[DFT-LDA] NbWS4 [P-6m2], Bi substituting for S (next to 3 Nb), 1 in 16 (remark: doubtful: it includes the strain energy of another functional's geometry): substitutional energy = 2.22 eV
[DFT-LDA] ordered Ge₀.₅Si₀.₅O₂ [Cmmm], (010)-oriented surface, 9.3 Å thick film (remark: doubtful: it includes the strain energy of another functional's geometry): surface energy σ = 1.47 J m⁻²